{"formula": "In2LuSn", "sg": "P4/mmm", "xc": "r²SCAN", "unscreened plasma energy of the conduction electrons [eV]": 7.07, "lowest principal unscreened plasma frequency [eV]": 6.94, "lowest-energy plasmon [eV]": 12.77, "localized surface plasmon resonance quality factor −ε1/ε2 at 633 nm": 0.56, "fraction of incident sunlight absorbed by an opaque specimen [%]": 25, "T_lum (film thickness 10 nm) [%]": 16}
{"formula": "FeIr2MnTa2Zn2", "sg": "P-4m2", "xc": "r²SCAN", "unscreened plasma energy of the conduction electrons [eV]": 2.51, "lowest principal unscreened plasma frequency [eV]": 2.12, "lowest-energy plasmon [eV]": 16.06, "fraction of incident sunlight absorbed by an opaque specimen [%]": 48, "T_lum (film thickness 10 nm) [%]": 23, "spectral width of the indefinite-permittivity range [eV]": 0.00}
{"formula": "Ag6BaP2", "sg": "P4/mmm", "xc": "r²SCAN", "unscreened plasma energy of the conduction electrons [eV]": 4.02, "lowest principal unscreened plasma frequency [eV]": 3.64, "localized surface plasmon resonance quality factor −ε1/ε2 at 633 nm": 0.05, "fraction of incident sunlight absorbed by an opaque specimen [%]": 50, "T_lum (film thickness 10 nm) [%]": 42, "spectral width of the indefinite-permittivity range [eV]": 0.00}
{"formula": "C3MgS6Ta6", "sg": "C2/m", "xc": "r²SCAN", "unscreened plasma energy of the conduction electrons [eV]": 4.24, "lowest principal unscreened plasma frequency [eV]": 1.09, "lowest-energy plasmon [eV]": 1.81, "width of the transparent region above the plasmon frequency [eV]": 0.00, "fraction of incident sunlight absorbed by an opaque specimen [%]": 53, "T_lum (film thickness 10 nm) [%]": 58}
{"formula": "Nb2CoB2", "sg": "Immm", "xc": "r²SCAN", "unscreened plasma energy of the conduction electrons [eV]": 3.10, "lowest-energy plasmon [eV]": 22.27, "fraction of incident sunlight absorbed by an opaque specimen [%]": 42, "T_lum (film thickness 10 nm) [%]": 22, "average interband ε₂ between 800 and 2500 nm": 51}
{"formula": "LaNbY", "sg": "P4/nmm", "xc": "r²SCAN", "unscreened plasma energy of the conduction electrons [eV]": 3.40, "lowest principal unscreened plasma frequency [eV]": 2.48, "lowest-energy plasmon [eV]": 11.27, "localized surface plasmon resonance quality factor −ε1/ε2 at 633 nm": 0.23, "fraction of incident sunlight absorbed by an opaque specimen [%]": 37, "T_lum (film thickness 10 nm) [%]": 22}
{"formula": "Rh5RuY6", "sg": "Cmmm", "xc": "r²SCAN", "unscreened plasma energy of the conduction electrons [eV]": 4.41, "lowest principal unscreened plasma frequency [eV]": 4.31, "lowest-energy plasmon [eV]": 10.55, "localized surface plasmon resonance quality factor −ε1/ε2 at 633 nm": 0.45, "fraction of incident sunlight absorbed by an opaque specimen [%]": 40, "T_lum (film thickness 10 nm) [%]": 44}
{"formula": "Bi2Hf3ZnZr3", "sg": "P-62m", "xc": "r²SCAN", "unscreened plasma energy of the conduction electrons [eV]": 2.52, "lowest principal unscreened plasma frequency [eV]": 1.55, "lowest-energy plasmon [eV]": 16.90, "fraction of incident sunlight absorbed by an opaque specimen [%]": 48, "T_lum (film thickness 10 nm) [%]": 23, "spectral width of the indefinite-permittivity range [eV]": 0.00}
{"formula": "AgZn5Zr6", "sg": "Immm", "xc": "r²SCAN", "unscreened plasma energy of the conduction electrons [eV]": 2.62, "lowest principal unscreened plasma frequency [eV]": 2.32, "lowest-energy plasmon [eV]": 14.61, "fraction of incident sunlight absorbed by an opaque specimen [%]": 45, "T_lum (film thickness 10 nm) [%]": 20, "spectral width of the indefinite-permittivity range [eV]": 0.00}
{"formula": "CuMgZr", "sg": "P-62m", "xc": "r²SCAN", "unscreened plasma energy of the conduction electrons [eV]": 2.50, "lowest principal unscreened plasma frequency [eV]": 2.03, "lowest-energy plasmon [eV]": 13.92, "localized surface plasmon resonance quality factor −ε1/ε2 at 633 nm": 0.51, "fraction of incident sunlight absorbed by an opaque specimen [%]": 38, "T_lum (film thickness 10 nm) [%]": 28}
{"formula": "NiPt3Y4", "sg": "Pmm2", "xc": "r²SCAN", "unscreened plasma energy of the conduction electrons [eV]": 4.44, "lowest principal unscreened plasma frequency [eV]": 3.09, "lowest-energy plasmon [eV]": 12.07, "localized surface plasmon resonance quality factor −ε1/ε2 at 633 nm": 0.09, "fraction of incident sunlight absorbed by an opaque specimen [%]": 43, "T_lum (film thickness 10 nm) [%]": 31}
{"formula": "Ca3Ge4Ir4", "sg": "I-43m", "xc": "r²SCAN", "unscreened plasma energy of the conduction electrons [eV]": 2.19, "lowest-energy plasmon [eV]": 13.92, "fraction of incident sunlight absorbed by an opaque specimen [%]": 52, "T_lum (film thickness 10 nm) [%]": 39, "average interband ε₂ between 800 and 2500 nm": 28}
{"formula": "ordered Mg4In2.5Ga0.5", "sg": "I-4", "xc": "r²SCAN", "unscreened plasma energy of the conduction electrons [eV]": 4.59, "lowest principal unscreened plasma frequency [eV]": 4.42, "lowest-energy plasmon [eV]": 11.47, "localized surface plasmon resonance quality factor −ε1/ε2 at 633 nm": 1.5, "fraction of incident sunlight absorbed by an opaque specimen [%]": 16, "T_lum (film thickness 10 nm) [%]": 17}
{"formula": "LaYMg2", "sg": "P4/mmm", "xc": "r²SCAN", "unscreened plasma energy of the conduction electrons [eV]": 2.87, "lowest-energy plasmon [eV]": 10.78, "localized surface plasmon resonance quality factor −ε1/ε2 at 633 nm": 0.33, "fraction of incident sunlight absorbed by an opaque specimen [%]": 40, "T_lum (film thickness 10 nm) [%]": 28, "spectral width of the indefinite-permittivity range [eV]": 0.00}
{"formula": "B6CaRu2", "sg": "Immm", "xc": "r²SCAN", "unscreened plasma energy of the conduction electrons [eV]": 3.49, "lowest principal unscreened plasma frequency [eV]": 2.98, "lowest-energy plasmon [eV]": 20.68, "fraction of incident sunlight absorbed by an opaque specimen [%]": 45, "T_lum (film thickness 10 nm) [%]": 29, "spectral width of the indefinite-permittivity range [eV]": 0.00}
{"formula": "C14H16AuS6", "sg": "P-1", "xc": "r2SCAN+rVV10", "unscreened plasma energy of the conduction electrons [eV]": 1.01, "lowest principal unscreened plasma frequency [eV]": 0.10, "lowest-energy plasmon [eV]": 0.52, "interband threshold energy Eib [eV]": 0.51, "width of the transparent region above the plasmon frequency [eV]": 0.00, "fraction of incident sunlight absorbed by an opaque specimen [%]": 84}
{"formula": "Y2Rh5Ge2Bi", "sg": "P4/mbm", "xc": "r²SCAN", "unscreened plasma energy of the conduction electrons [eV]": 3.58, "lowest principal unscreened plasma frequency [eV]": 2.27, "lowest-energy plasmon [eV]": 17.80, "fraction of incident sunlight absorbed by an opaque specimen [%]": 46, "T_lum (film thickness 10 nm) [%]": 28, "spectral width of the indefinite-permittivity range [eV]": 0.00}
{"formula": "FS2SnSr", "sg": "P4/nmm", "xc": "r²SCAN", "unscreened plasma energy of the conduction electrons [eV]": 3.53, "lowest principal unscreened plasma frequency [eV]": 0.08, "lowest-energy plasmon [eV]": 1.45, "interband threshold energy Eib [eV]": 1.52, "width of the transparent region above the plasmon frequency [eV]": 0.06, "fraction of incident sunlight absorbed by an opaque specimen [%]": 65}
{"formula": "GeSTh", "sg": "I4/mmm", "xc": "r²SCAN", "unscreened plasma energy of the conduction electrons [eV]": 4.44, "lowest principal unscreened plasma frequency [eV]": 1.24, "lowest-energy plasmon [eV]": 17.48, "fraction of incident sunlight absorbed by an opaque specimen [%]": 52, "T_lum (film thickness 10 nm) [%]": 40, "spectral width of the indefinite-permittivity range [eV]": 0.81}
{"formula": "LaMg2Ru", "sg": "Cmcm", "xc": "r²SCAN", "unscreened plasma energy of the conduction electrons [eV]": 2.99, "lowest principal unscreened plasma frequency [eV]": 2.54, "lowest-energy plasmon [eV]": 11.38, "localized surface plasmon resonance quality factor −ε1/ε2 at 633 nm": 0.17, "fraction of incident sunlight absorbed by an opaque specimen [%]": 41, "T_lum (film thickness 10 nm) [%]": 27}
{"formula": "Sr2GaSn6", "sg": "Amm2", "xc": "r²SCAN", "unscreened plasma energy of the conduction electrons [eV]": 4.18, "lowest principal unscreened plasma frequency [eV]": 2.24, "lowest-energy plasmon [eV]": 12.39, "localized surface plasmon resonance quality factor −ε1/ε2 at 633 nm": 0.21, "fraction of incident sunlight absorbed by an opaque specimen [%]": 33, "T_lum (film thickness 10 nm) [%]": 23}
{"formula": "CTeZr3", "sg": "Cmcm", "xc": "r²SCAN", "unscreened plasma energy of the conduction electrons [eV]": 2.56, "lowest principal unscreened plasma frequency [eV]": 2.00, "lowest-energy plasmon [eV]": 18.08, "localized surface plasmon resonance quality factor −ε1/ε2 at 633 nm": 0.07, "fraction of incident sunlight absorbed by an opaque specimen [%]": 45, "T_lum (film thickness 10 nm) [%]": 31}
{"formula": "Hf5Sc", "sg": "P-62m", "xc": "r²SCAN", "unscreened plasma energy of the conduction electrons [eV]": 3.40, "lowest principal unscreened plasma frequency [eV]": 3.11, "lowest-energy plasmon [eV]": 16.37, "fraction of incident sunlight absorbed by an opaque specimen [%]": 43, "T_lum (film thickness 10 nm) [%]": 18, "spectral width of the indefinite-permittivity range [eV]": 0.00}
{"formula": "CaAg6Sn2", "sg": "P4/mmm", "xc": "r²SCAN", "unscreened plasma energy of the conduction electrons [eV]": 5.49, "lowest-energy plasmon [eV]": 9.74, "localized surface plasmon resonance quality factor −ε1/ε2 at 633 nm": 0.54, "fraction of incident sunlight absorbed by an opaque specimen [%]": 35, "T_lum (film thickness 10 nm) [%]": 30, "spectral width of the indefinite-permittivity range [eV]": 0.00}
{"formula": "VW2Cr", "sg": "P4/mmm", "xc": "r²SCAN", "unscreened plasma energy of the conduction electrons [eV]": 6.48, "lowest principal unscreened plasma frequency [eV]": 6.41, "lowest-energy plasmon [eV]": 16.96, "fraction of incident sunlight absorbed by an opaque specimen [%]": 37, "T_lum (film thickness 10 nm) [%]": 16, "spectral width of the indefinite-permittivity range [eV]": 0.00}
{"formula": "GaIr2Zr", "sg": "I4/mmm", "xc": "r²SCAN", "unscreened plasma energy of the conduction electrons [eV]": 5.49, "lowest principal unscreened plasma frequency [eV]": 2.43, "lowest-energy plasmon [eV]": 15.33, "fraction of incident sunlight absorbed by an opaque specimen [%]": 44, "T_lum (film thickness 10 nm) [%]": 21, "spectral width of the indefinite-permittivity range [eV]": 1.29}
{"formula": "Mg4ScY3", "sg": "P4/mmm", "xc": "r²SCAN", "unscreened plasma energy of the conduction electrons [eV]": 3.51, "lowest-energy plasmon [eV]": 11.64, "localized surface plasmon resonance quality factor −ε1/ε2 at 633 nm": 0.15, "fraction of incident sunlight absorbed by an opaque specimen [%]": 44, "T_lum (film thickness 10 nm) [%]": 28, "spectral width of the indefinite-permittivity range [eV]": 0.00}
{"formula": "anticotunnite magnesium silicide", "xc": "r²SCAN", "unscreened plasma energy of the conduction electrons [eV]": 2.24, "lowest principal unscreened plasma frequency [eV]": 1.89, "lowest-energy plasmon [eV]": 13.92, "fraction of incident sunlight absorbed by an opaque specimen [%]": 47, "T_lum (film thickness 10 nm) [%]": 13, "spectral width of the indefinite-permittivity range [eV]": 0.00}
{"formula": "AuBa2NNi", "sg": "P4/mmm", "xc": "r²SCAN", "unscreened plasma energy of the conduction electrons [eV]": 3.66, "lowest principal unscreened plasma frequency [eV]": 3.20, "lowest-energy plasmon [eV]": 2.74, "width of the transparent region above the plasmon frequency [eV]": 0.00, "localized surface plasmon resonance quality factor −ε1/ε2 at 633 nm": 0.27, "fraction of incident sunlight absorbed by an opaque specimen [%]": 52}
{"formula": "RhRu", "sg": "P-6m2", "xc": "r²SCAN", "unscreened plasma energy of the conduction electrons [eV]": 7.71, "lowest principal unscreened plasma frequency [eV]": 7.17, "lowest-energy plasmon [eV]": 10.08, "localized surface plasmon resonance quality factor −ε1/ε2 at 633 nm": 0.37, "fraction of incident sunlight absorbed by an opaque specimen [%]": 23, "T_lum (film thickness 10 nm) [%]": 7}
{"formula": "Ga5Sc4Zr", "sg": "P4/mmm", "xc": "r²SCAN", "unscreened plasma energy of the conduction electrons [eV]": 4.17, "lowest principal unscreened plasma frequency [eV]": 3.17, "lowest-energy plasmon [eV]": 14.65, "fraction of incident sunlight absorbed by an opaque specimen [%]": 45, "T_lum (film thickness 10 nm) [%]": 24, "spectral width of the indefinite-permittivity range [eV]": 0.00}
{"formula": "Fe2TaTi", "sg": "P4/mmm", "xc": "r²SCAN", "unscreened plasma energy of the conduction electrons [eV]": 4.84, "lowest-energy plasmon [eV]": 16.85, "fraction of incident sunlight absorbed by an opaque specimen [%]": 44, "T_lum (film thickness 10 nm) [%]": 19, "spectral width of the indefinite-permittivity range [eV]": 0.00, "average interband ε₂ between 800 and 2500 nm": 21}